- baddeleyite-type hafnia, pair made of a substitutional In impurity at the Hf site and a substitutional Zr impurity at the Hf site (InHf–ZrHf), charge 0, spin 1/2, about C1 symmetry, nucleus: Hf with 7 O at 2.07 to 2.18 Å, 2.07 Å from the atom with the most spin: r2SCAN on HSE06 geometries (remark: the isotropic part lacks core polarization) isotropic ¹⁷⁷Hf hyperfine coupling a -20.9 MHz, axial ¹⁷⁷Hf hyperfine coupling b (A∥ = a + 2b) 0.69 MHz